crystal, system, theory, CN_eff(La), "d_mean(La), bond length [Å]", CN_eff(Hf), "d_mean(Hf), bond length [Å]", CN_eff(Zr), "d_mean(Zr), bond length [Å]"
antipolar Pbca Hf0.5Zr0.5O2 co-doped with 3.12% La and 3.12% Gd on the cation sublattice and charge-compensated by 1.56% vacancies on the O sublattice, "σ = 0, single SQS configuration, Hf15Zr15LaGdO63", r2SCAN+rVV10, 6.3, 2.402, 6.7, 2.129, 6.7, 2.149